DFT results

N6Sr5Ti2 (C2/c), native titanium interstitial by HSE (remark: further charges may be stable) => charge-state transition level (4+/3+) referenced to the VBM 1.44 eV, charge-state transition level (4+/3+) under the CBM 1.15 eV, charge-state transition level (3+/2+) referenced to the VBM 1.87 eV, charge-state transition level (3+/2+) under the CBM 0.72 eV, charge-state transition level (2+/1+) referenced to the VBM 2.22 eV, charge-state transition level (2+/1+) under the CBM 0.37 eV